Relaxed structures from a DFT study of an As vacancy near the interface of Al2O3 on cation-terminated In0.5Ga0.5As(001)

They can include metastable forms and reference structures, such as a clean host or a free molecule. Learned potentials proposed many of the starting structures, and made any amorphous part.

A periodic cell (Al58As47Ga28H2In28O98, charge -3), relaxed in r2SCAN:
261
Lattice="11.849 0 0 0 11.7451 0 0.4268 0.5867 31.418" pbc="T T T"
In 6.535 5.678 0.043
In 0.505 0.128 0.115
Ga 9.098 3.16 0.086
O 7.895 10.625 0.14
Ga 2.699 3.343 0.273
In 11.426 6.662 0.291
In 6.152 0.1 0.475
Ga 2.944 9.203 0.883
Ga 8.992 9.312 0.881
As 4.41 4.785 1.534
As 7.67 1.858 1.664
As 10.275 4.737 1.653
As 1.564 7.521 1.846
As 7.555 7.509 1.772
As 1.713 1.712 1.855
As 10.574 10.815 1.904
As 4.449 10.669 2.03
In 5.962 3.326 3.125
In 0.078 3.271 3.163
Ga 3.127 6.135 3.217
Ga 9.058 0.425 3.254
Ga 8.924 6.118 3.272
In 6.031 9.012 3.335
Ga 3.038 0.392 3.441
In 0.125 9.179 3.375
As 7.679 10.6 4.633
As 4.495 1.849 4.744
As 10.347 1.89 4.747
As 1.723 4.698 4.65
As 7.568 4.685 4.728
As 10.352 7.608 4.69
As 4.358 7.634 4.757
As 1.708 10.628 4.859
Ga 9.017 9.135 6.149
In 6.083 0.3 6.175
Ga 3.076 3.287 6.197
In 0.148 6.182 6.193
In 6.014 6.192 6.232
In 11.931 0.413 6.285
Ga 8.988 3.296 6.253
Ga 3.042 9.118 6.289
As 7.663 7.687 7.604
As 4.446 10.618 7.642
As 10.349 10.584 7.646
As 7.64 1.786 7.667
As 1.675 1.942 7.714
As 4.426 4.708 7.68
As 10.378 4.759 7.688
As 1.693 7.642 7.719
Ga 9.02 0.33 9.143
Ga 3.041 0.369 9.074
In 6.073 9.144 9.091
In 6.051 3.257 9.173
Ga 3.077 6.144 9.198
Ga 9.069 6.301 9.171
In 11.837 9.047 9.209
In 0.151 3.458 9.348
As 4.54 7.617 10.515
As 1.684 10.618 10.455
As 4.416 1.773 10.57
As 10.391 1.795 10.614
As 7.701 4.735 10.563
As 7.643 10.594 10.571
As 10.498 7.46 10.783
As 1.669 5.024 10.892
Ga 2.914 8.956 11.839
Ga 3.052 3.29 11.999
Ga 9.013 9.017 11.957
In 11.964 0.246 12.064
In 6.024 0.293 12.056
Ga 9.105 3.342 12.119
In 6.086 6.145 12.08
In 1.396 7.139 13.034
As 4.337 10.425 13.275
As 10.577 4.88 13.404
As 1.683 1.812 13.475
As 7.683 1.801 13.456
As 4.549 4.55 13.497
As 10.288 10.494 13.467
As 7.688 7.591 13.58
Ga 3.017 11.9 14.708
Ga 3 5.983 14.767
In 11.684 8.682 14.773
In 5.934 9.084 14.843
Ga 8.992 12.013 14.861
In 6.021 3.073 15.02
In 11.861 3.243 14.996
Ga 9.062 5.958 15.005
As 1.476 10.516 16.049
As 4.469 1.362 16.3
As 4.421 7.479 16.291
As 7.454 10.699 16.266
As 1.832 4.555 16.43
As 10.372 1.562 16.46
As 7.64 4.488 16.526
As 10.32 7.368 16.688
Ga 2.823 8.983 17.328
Ga 8.722 9.038 17.476
Ga 3.068 2.804 17.61
In 6.354 6.409 17.716
In 0.437 0.389 17.912
Ga 8.876 2.785 17.965
In 0.497 6.063 18.11
O 1.522 7.882 18.148
In 6.078 12.083 18.209
O 7.319 8.113 18.373
O 1.629 2.01 18.6
O 7.838 1.453 18.906
O 4.341 3.266 18.937
H 9.645 3.614 19.035
O 2.741 9.973 19.037
O 8.71 10.106 19.123
O 3.397 5.973 19.495
O 4.328 0.651 19.597
Al 1.32 8.867 19.562
O 0.725 4.593 19.721
Al 4.604 4.787 19.746
Al 7.174 9.25 19.722
O 5.671 10.171 19.669
O 6.089 5.784 19.767
O 11.484 9.3 19.818
O 11.641 11.723 19.883
Al 1.162 2.92 20.03
Al 10.177 10.597 20.073
Al 3.991 10.732 20.08
Al 4.382 2.203 20.541
O 11.861 6.987 20.52
Al 8.027 1.448 20.708
O 11.495 2.465 20.833
O 6.288 2.171 20.89
O 2.31 8.302 20.935
Al 3.128 6.785 20.959
O 9.592 0.472 21.086
O 2.606 2.912 21.072
Al 0.497 5.499 21.193
O 7.214 8.183 21.185
Al 6.218 6.68 21.315
Al 11.024 8.334 21.338
O 4.777 4 21.358
O 9.615 9.55 21.428
Al 11.457 0.774 21.53
O 8.585 3.071 21.488
O 3.182 10.617 21.774
Al 10.317 3.259 21.927
Al 6.723 3.669 21.874
O 7.37 11.91 21.912
O 2.159 5.638 21.971
O 4.577 6.915 21.969
O 4.319 1.199 22.171
O 10.989 4.894 22.184
O 6.962 5.421 22.334
O 1.25 0.909 22.37
Al 3.102 4.059 22.407
Al 2.175 9.238 22.439
O 9.902 7.382 22.469
Al 8.502 8.547 22.478
O 0.36 9.053 22.519
Al 6.006 1.082 22.575
Al 9.013 11.471 22.769
Al 2.884 12.106 22.795
O 10.895 11.448 22.999
O 11.017 2.389 23.304
O 6.547 2.691 23.337
Al 10.323 5.998 23.441
O 1.633 3.733 23.598
O 2.896 8.095 23.622
O 4.178 4.748 23.677
O 8.564 9.954 23.662
Al 1.02 2.06 23.758
Al 3.819 6.552 23.754
O 7.611 7.676 23.832
Al 11.832 10.234 23.8
O 8.873 1.135 23.94
Al 7.34 5.962 24.004
O 1.81 10.328 24.067
O 8.997 5.16 24.228
O 2.81 1.277 24.345
O 6.196 0.456 24.362
O 11.767 6.344 24.432
Al 7.367 1.765 24.561
Al 1.202 5.087 24.711
O 5.256 6.8 24.74
Al 10.324 1.69 24.904
Al 8.183 8.936 25.084
Al 2.412 8.971 25.082
O 12.105 1.434 25.223
Al 5.052 4.706 25.231
O 6.822 4.807 25.235
O 2.64 5.929 25.24
O 11.038 9.562 25.224
O 6.359 9.547 25.384
O 9.482 7.576 25.56
Al 8.55 4.144 25.719
Al 11.409 7.762 25.689
O 10.247 3.36 25.827
Al 6.103 11.236 25.847
Al 3.716 1.481 25.857
Al 5.4 8.157 25.876
O 7.849 2.516 26.024
O 4.634 3.06 25.955
O 1.252 8.309 26.206
O 3.733 8.757 26.215
O 9.766 0.507 26.29
O 1.046 4.298 26.305
O 4.601 11.828 26.529
O 8.598 9.713 26.678
Al 10.299 10.511 26.68
Al 0.77 1.045 26.823
O 4.535 5.384 26.908
Al 2.627 5.111 27.005
O 2.419 1.498 27.109
Al 11.444 3.661 27.109
O 11.146 6.569 27.056
Al 9.381 6.668 27.062
O 6.565 7.49 27.083
O 12.126 11.172 27.058
O 6.975 12.053 27.211
O 8.704 5.072 27.253
Al 8.472 1.31 27.377
Al 2.613 8.098 27.595
Al 4.861 3.681 27.727
O 11.58 2.055 27.873
O 1.925 6.457 27.976
Al 7.626 8.868 28.023
Al 5.592 6.357 28.139
O 3.109 3.817 28.2
O 10.827 9.464 28.199
O 4.165 7.575 28.428
O 6.044 9.733 28.424
Al 5.44 12.115 28.353
O 4.93 2.105 28.458
O 8.682 2.702 28.514
O 6.243 4.649 28.492
Al 12.116 6.216 28.458
O 8.863 7.492 28.467
Al 0.389 10.399 28.607
Al 3.098 1.959 28.749
Al 7.982 4.262 28.728
O 11.771 4.5 28.696
O 1.981 9.522 28.693
O 9.277 12.105 28.854
O 3.728 11.907 29.132
Al 10.676 1.349 29.263
Al 5.202 8.589 29.434
Al 9.988 8.504 29.459
O 8.439 9.548 29.494
O 6.202 7.148 29.748
O 11.442 7.21 29.681
O 11.818 11.735 29.736
Al 3.04 10.487 29.772
Al 8.102 11.204 29.804
O 6.532 12.043 29.839
O 1.733 2.127 29.907
Al 0.668 3.544 30.035
O 8.335 4.795 30.429
O 10.915 2.672 30.553
O 4.2 9.404 30.593
H 4.137 3.268 30.695
O 1.527 4.662 31.062
O 10.454 8.856 31.17
O 2.169 10.801 31.259

A periodic cell (Al58As47Ga28H2In28O98, charge -2, net moment 1 μB), relaxed in r2SCAN:
261
Lattice="11.849 0 0 0 11.7451 0 0.4268 0.5867 31.418" pbc="T T T"
In 6.53 5.657 0.037
In 0.479 0.132 0.089
Ga 9.098 3.154 0.101
O 7.88 10.615 0.137
Ga 2.678 3.34 0.266
In 11.426 6.641 0.287
In 6.14 0.092 0.464
Ga 2.923 9.206 0.876
Ga 8.979 9.301 0.869
As 4.389 4.782 1.534
As 7.652 1.847 1.667
As 10.257 4.739 1.666
As 1.686 1.706 1.848
As 1.545 7.518 1.845
As 7.535 7.502 1.766
As 10.555 10.808 1.899
As 4.43 10.673 2.024
In 5.932 3.312 3.111
Ga 9.031 0.405 3.245
In 0.056 3.264 3.152
Ga 3.106 6.136 3.209
Ga 8.891 6.112 3.27
In 6.008 9.008 3.317
Ga 3.014 0.394 3.429
In 0.089 9.162 3.365
As 1.689 4.704 4.646
As 7.645 10.59 4.643
As 4.465 1.852 4.749
As 10.313 1.882 4.732
As 7.523 4.681 4.724
As 10.298 7.611 4.703
As 4.336 7.639 4.752
As 1.692 10.606 4.833
In 6.044 0.29 6.171
In 11.899 0.381 6.224
Ga 3.041 3.302 6.185
Ga 8.931 3.272 6.219
In 0.1 6.18 6.173
In 5.976 6.193 6.222
Ga 8.955 9.12 6.173
Ga 3.034 9.131 6.276
As 10.317 10.586 7.631
As 7.595 1.78 7.669
As 1.664 1.883 7.652
As 4.376 4.739 7.692
As 10.323 4.73 7.652
As 1.661 7.649 7.686
As 7.566 7.694 7.662
As 4.431 10.611 7.671
Ga 8.969 0.301 9.126
Ga 3.036 0.385 9.078
Ga 8.96 6.211 9.111
In 5.996 3.265 9.15
In 11.92 3.318 9.212
Ga 3.029 6.206 9.191
In 5.958 9.12 9.215
In 11.905 9.138 9.155
As 1.656 10.7 10.497
As 4.397 1.802 10.597
As 10.325 1.767 10.597
As 7.59 4.76 10.595
As 10.33 7.62 10.599
As 7.627 10.584 10.6
As 1.623 4.837 10.707
As 4.323 7.678 10.686
Ga 8.964 3.256 12.044
In 11.868 0.248 12.11
In 6.074 0.366 12.056
Ga 3.004 3.272 12.055
In 5.993 6.213 12.13
Ga 9.013 9.11 12.077
Ga 2.818 9.188 12.088
In 11.892 6.3 12.321
As 4.447 10.551 13.323
As 1.67 1.779 13.496
As 7.686 1.794 13.533
As 4.335 4.736 13.547
As 10.332 4.621 13.586
As 7.685 7.593 13.588
As 10.535 10.279 13.59
In 1.126 8.349 14.06
Ga 3.072 11.931 14.784
In 5.979 9.128 14.873
Ga 9.114 11.905 14.874
In 5.95 3.198 15
Ga 2.888 6.183 15.046
In 11.959 3.199 15.098
Ga 9.069 6.088 15.14
As 1.524 10.461 15.978
As 4.499 1.448 16.316
As 7.505 10.71 16.289
As 4.509 7.549 16.389
As 10.406 1.536 16.477
As 7.654 4.495 16.518
As 10.542 7.55 16.495
As 1.742 4.657 16.569
Ga 2.851 9.015 17.36
Ga 8.819 9.029 17.46
Ga 3.077 2.863 17.628
In 6.441 6.404 17.772
In 0.486 0.366 17.922
Ga 8.898 2.774 17.966
In 6.107 0.362 18.217
In 0.293 6.197 18.229
O 1.56 7.907 18.179
O 7.424 8.104 18.38
O 1.646 2.028 18.588
O 7.864 1.466 18.912
O 4.364 3.291 18.944
H 9.671 3.64 19
O 2.768 10.03 19.051
O 8.766 10.121 19.104
O 3.454 6 19.497
O 4.375 0.667 19.596
Al 1.366 8.927 19.568
O 5.72 10.182 19.645
O 0.738 4.603 19.731
Al 7.235 9.262 19.712
Al 4.638 4.803 19.766
O 6.137 5.782 19.795
O 11.521 9.307 19.835
O 11.672 11.733 19.889
Al 1.174 2.933 20.03
Al 10.21 10.607 20.082
Al 4.042 10.751 20.094
Al 4.405 2.22 20.549
O 11.82 6.957 20.501
Al 8.051 1.459 20.72
O 11.508 2.47 20.827
O 6.312 2.187 20.894
O 2.315 8.308 20.939
Al 3.148 6.798 20.959
O 9.615 0.477 21.091
O 2.625 2.917 21.068
Al 0.511 5.493 21.209
O 7.235 8.199 21.183
Al 6.242 6.698 21.337
Al 11.038 8.334 21.341
O 4.795 4.005 21.37
O 9.631 9.55 21.422
Al 11.476 0.789 21.548
O 8.608 3.082 21.489
O 3.218 10.616 21.781
Al 10.339 3.264 21.932
Al 6.747 3.681 21.886
O 7.39 11.918 21.913
O 2.175 5.65 21.969
O 4.595 6.927 21.976
O 4.34 1.203 22.169
O 11.006 4.894 22.208
O 1.274 0.91 22.37
Al 3.114 4.065 22.409
O 6.975 5.43 22.353
Al 2.194 9.242 22.449
O 9.919 7.388 22.478
Al 8.521 8.554 22.483
O 0.376 9.043 22.525
Al 6.027 1.091 22.581
Al 9.029 11.478 22.777
Al 2.907 12.108 22.796
O 10.911 11.445 23.005
O 11.04 2.367 23.29
O 6.567 2.696 23.346
Al 10.331 6.006 23.455
O 1.647 3.737 23.597
O 2.914 8.097 23.628
O 4.191 4.751 23.682
O 8.58 9.962 23.665
Al 1.047 2.057 23.764
Al 3.839 6.556 23.761
O 7.623 7.686 23.832
Al 11.845 10.227 23.805
O 8.884 1.146 23.944
Al 7.338 5.976 24.024
O 1.824 10.327 24.067
O 9.001 5.17 24.238
O 2.826 1.28 24.344
O 6.207 0.46 24.365
O 11.782 6.349 24.437
Al 7.378 1.768 24.576
Al 1.216 5.092 24.714
O 5.282 6.801 24.742
Al 10.344 1.685 24.899
Al 8.196 8.941 25.087
Al 2.426 8.972 25.087
O 12.123 1.438 25.228
Al 5.064 4.693 25.235
O 6.833 4.802 25.246
O 2.656 5.93 25.247
O 11.049 9.56 25.23
O 6.37 9.548 25.39
O 9.492 7.575 25.562
Al 8.563 4.142 25.715
Al 11.422 7.764 25.693
O 10.258 3.356 25.81
Al 6.106 11.235 25.845
Al 3.72 1.479 25.863
Al 5.412 8.158 25.883
O 7.856 2.517 26.046
O 4.644 3.054 25.96
O 1.265 8.31 26.209
O 3.746 8.758 26.221
O 9.777 0.504 26.285
O 1.057 4.301 26.307
O 4.603 11.824 26.532
O 8.607 9.71 26.686
Al 10.309 10.508 26.687
Al 0.772 1.048 26.833
O 4.55 5.379 26.913
Al 2.638 5.112 27.009
O 2.424 1.499 27.114
Al 11.448 3.665 27.099
O 11.157 6.571 27.056
Al 9.392 6.661 27.06
O 6.577 7.486 27.089
O 12.127 11.175 27.066
O 6.975 12.052 27.209
O 8.731 5.056 27.256
Al 8.482 1.292 27.369
Al 2.618 8.1 27.598
Al 4.874 3.677 27.73
O 11.581 2.065 27.874
O 1.935 6.456 27.982
Al 7.636 8.856 28.027
Al 5.606 6.348 28.139
O 3.121 3.819 28.206
O 10.832 9.462 28.211
Al 5.436 12.113 28.349
O 4.173 7.572 28.428
O 6.058 9.726 28.44
O 4.935 2.103 28.464
O 8.775 2.684 28.528
O 6.274 4.632 28.486
Al 12.124 6.215 28.456
O 8.872 7.479 28.468
Al 12.23 10.414 28.622
Al 8.016 4.239 28.726
O 11.77 4.501 28.692
O 1.976 9.527 28.697
Al 3.101 1.964 28.751
O 9.259 12.075 28.839
O 3.729 11.908 29.136
Al 10.612 1.392 29.242
Al 5.204 8.582 29.441
Al 9.994 8.492 29.462
O 8.441 9.525 29.509
O 11.445 7.2 29.684
O 11.781 11.764 29.732
O 6.199 7.134 29.754
Al 3.038 10.486 29.768
Al 8.088 11.182 29.796
O 6.528 12.041 29.835
O 1.738 2.136 29.914
Al 0.66 3.545 30.028
O 8.336 4.773 30.436
O 10.908 2.682 30.566
O 4.194 9.4 30.598
H 4.135 3.271 30.706
O 1.507 4.665 31.068
O 10.451 8.836 31.18
O 2.154 10.805 31.251

A periodic cell (Al58As47Ga28H2In28O98, charge -4, net moment 1 μB), relaxed in r2SCAN:
261
Lattice="11.849 0 0 0 11.7451 0 0.4268 0.5867 31.418" pbc="T T T"
In 6.596 5.548 0.039
In 0.442 0.142 0.074
Ga 9.139 3.15 0.091
O 7.89 10.632 0.123
Ga 2.662 3.425 0.346
In 11.392 6.632 0.318
In 6.146 0.1 0.453
Ga 2.9 9.214 0.887
Ga 8.953 9.302 0.908
As 4.251 4.949 1.576
As 7.609 1.902 1.651
As 10.205 4.758 1.698
As 1.626 1.733 1.844
As 7.446 7.585 1.784
As 1.475 7.57 1.873
As 10.509 10.854 1.903
As 4.4 10.711 2.014
In 5.84 3.416 3.034
Ga 8.959 0.446 3.241
In 11.86 3.293 3.175
Ga 2.967 6.156 3.278
Ga 8.807 6.189 3.262
Ga 2.969 0.434 3.417
In 5.973 9.068 3.356
In 11.879 9.217 3.377
As 4.42 1.915 4.719
As 10.249 1.913 4.736
As 1.581 4.734 4.727
As 7.455 4.719 4.7
As 10.242 7.658 4.713
As 7.586 10.662 4.685
As 4.255 7.694 4.756
As 1.651 10.647 4.837
In 5.974 0.366 6.183
In 11.844 0.415 6.22
Ga 2.989 3.324 6.195
Ga 8.863 3.317 6.21
In 5.899 6.23 6.195
In 11.855 6.227 6.222
Ga 8.902 9.169 6.178
Ga 2.981 9.169 6.293
As 7.497 7.726 7.631
As 10.273 10.623 7.642
As 7.542 1.832 7.683
As 1.61 1.903 7.66
As 4.328 4.767 7.693
As 10.24 4.761 7.678
As 1.605 7.687 7.708
As 4.37 10.664 7.681
Ga 8.922 0.345 9.131
Ga 2.972 0.417 9.103
Ga 8.869 6.257 9.106
In 5.944 3.307 9.17
In 11.875 3.351 9.215
Ga 2.97 6.218 9.197
In 5.921 9.164 9.19
In 11.847 9.165 9.18
As 1.602 10.726 10.528
As 4.34 1.842 10.613
As 10.292 1.792 10.608
As 7.544 4.792 10.614
As 10.224 7.662 10.578
As 7.567 10.631 10.593
As 1.554 4.871 10.716
As 4.315 7.692 10.655
Ga 2.853 9.22 12.038
In 6.03 0.409 12.066
Ga 2.951 3.319 12.071
Ga 8.937 3.288 12.055
Ga 8.967 9.182 12.088
In 11.803 0.257 12.159
In 5.958 6.241 12.151
In 11.816 6.418 12.293
As 4.433 10.573 13.341
As 1.643 1.792 13.506
As 7.639 1.837 13.533
As 10.324 4.656 13.558
As 4.311 4.764 13.574
As 7.663 7.622 13.595
As 10.467 10.31 13.65
In 1.429 8.082 13.952
Ga 3.022 11.919 14.809
Ga 9.075 11.959 14.846
In 5.96 9.137 14.899
In 5.925 3.225 14.995
In 11.948 3.239 15.091
Ga 9.063 6.098 15.129
Ga 2.948 6.243 15.123
As 1.46 10.42 15.953
As 4.494 1.447 16.305
As 7.512 10.717 16.302
As 10.409 1.554 16.473
As 7.659 4.492 16.519
As 4.563 7.559 16.479
As 10.55 7.562 16.484
As 1.778 4.652 16.57
Ga 2.839 9.024 17.342
Ga 8.841 9.035 17.466
Ga 3.085 2.858 17.624
In 6.495 6.406 17.791
In 0.512 0.352 17.9
Ga 8.918 2.787 17.958
In 6.123 0.371 18.189
In 0.307 6.183 18.192
O 1.578 7.891 18.19
O 7.485 8.093 18.418
O 1.671 2.011 18.599
O 7.886 1.47 18.91
O 4.383 3.278 18.948
H 9.666 3.659 19.01
O 2.771 10.025 19.06
O 8.786 10.133 19.12
O 3.486 5.989 19.509
O 4.403 0.648 19.597
Al 1.384 8.911 19.575
O 0.767 4.598 19.734
Al 7.258 9.262 19.726
O 5.728 10.145 19.672
Al 4.669 4.792 19.764
O 6.17 5.764 19.812
O 11.541 9.3 19.85
O 11.691 11.727 19.887
Al 1.197 2.927 20.025
Al 10.236 10.604 20.083
Al 4.062 10.73 20.089
Al 4.425 2.207 20.539
O 11.85 6.958 20.525
Al 8.077 1.448 20.709
O 11.531 2.463 20.819
O 6.336 2.172 20.893
O 2.341 8.3 20.949
Al 3.177 6.791 20.965
O 9.641 0.474 21.098
O 2.646 2.908 21.072
Al 0.542 5.488 21.205
O 7.261 8.19 21.198
Al 6.267 6.689 21.344
O 4.821 3.992 21.371
Al 11.062 8.331 21.351
O 9.653 9.555 21.44
Al 11.499 0.782 21.544
O 8.63 3.072 21.489
O 3.243 10.603 21.791
Al 10.364 3.253 21.922
Al 6.767 3.668 21.881
O 7.413 11.897 21.897
O 2.205 5.642 21.978
O 4.621 6.921 21.988
O 4.364 1.195 22.16
O 11.037 4.881 22.204
O 1.299 0.894 22.364
Al 3.143 4.054 22.408
O 7 5.415 22.352
O 9.941 7.381 22.485
Al 8.541 8.543 22.49
O 0.399 9.036 22.538
Al 2.216 9.233 22.458
Al 6.053 1.076 22.56
Al 9.052 11.453 22.767
Al 2.935 12.103 22.784
O 10.932 11.433 23.016
O 11.07 2.342 23.272
O 6.59 2.679 23.338
Al 10.367 5.993 23.448
O 1.671 3.723 23.598
O 2.933 8.085 23.637
O 4.215 4.74 23.684
O 8.592 9.945 23.676
Al 1.076 2.04 23.758
Al 3.857 6.543 23.765
O 7.642 7.663 23.835
Al 11.866 10.217 23.819
O 8.901 1.129 23.926
Al 7.386 5.949 24.014
O 1.843 10.315 24.082
O 9.039 5.141 24.212
O 2.853 1.277 24.331
O 6.226 12.18 24.342
O 11.811 6.329 24.44
Al 7.394 1.744 24.564
Al 1.246 5.072 24.721
O 5.286 6.779 24.765
Al 10.376 1.645 24.872
Al 8.208 8.914 25.095
Al 2.445 8.96 25.098
O 12.152 1.394 25.21
Al 5.093 4.703 25.241
O 6.868 4.785 25.233
O 11.068 9.533 25.235
O 2.684 5.91 25.259
O 6.377 9.519 25.384
O 9.515 7.544 25.556
Al 8.604 4.107 25.681
Al 11.448 7.742 25.699
O 10.295 3.319 25.772
Al 6.108 11.21 25.82
Al 3.742 1.475 25.855
O 4.676 3.045 25.949
Al 5.42 8.135 25.907
O 7.881 2.489 26.034
O 1.286 8.288 26.212
O 3.76 8.751 26.231
O 9.8 12.201 26.246
O 1.081 4.278 26.306
O 4.611 11.804 26.505
O 8.619 9.676 26.691
Al 10.324 10.473 26.698
Al 0.792 1.019 26.827
O 4.588 5.36 26.932
Al 2.664 5.095 27.025
O 2.442 1.487 27.099
Al 11.465 3.641 27.087
Al 9.422 6.638 27.061
O 11.186 6.561 27.066
O 6.605 7.459 27.085
O 12.144 11.147 27.067
O 8.798 5.014 27.213
O 6.983 12.022 27.174
Al 8.51 1.221 27.325
Al 2.63 8.083 27.613
Al 4.917 3.651 27.725
O 11.6 2.041 27.847
O 1.946 6.436 27.992
Al 7.639 8.819 28.037
O 3.158 3.797 28.2
Al 5.658 6.317 28.159
O 10.838 9.443 28.225
Al 5.448 12.076 28.337
O 4.955 2.071 28.449
O 6.357 4.575 28.445
O 4.189 7.551 28.423
O 6.054 9.696 28.438
O 8.914 2.606 28.462
Al 12.136 6.195 28.482
O 8.889 7.455 28.461
Al 12.227 10.411 28.64
Al 3.119 1.947 28.744
Al 8.116 4.164 28.669
O 11.786 4.474 28.679
O 1.976 9.511 28.701
O 9.264 12.005 28.793
O 3.742 11.88 29.114
Al 10.56 1.42 29.198
Al 5.21 8.548 29.461
Al 9.992 8.471 29.48
O 8.432 9.491 29.516
O 6.217 7.105 29.748
O 11.451 7.192 29.699
O 11.757 11.773 29.716
Al 3.043 10.472 29.77
Al 8.096 11.154 29.793
O 6.543 12.025 29.813
O 1.757 2.122 29.894
Al 0.676 3.523 30.026
O 8.556 4.696 30.288
O 10.938 2.648 30.564
O 4.186 9.38 30.605
H 4.109 3.33 30.778
O 1.481 4.677 31.055
O 10.421 8.826 31.202
O 2.146 10.819 31.235
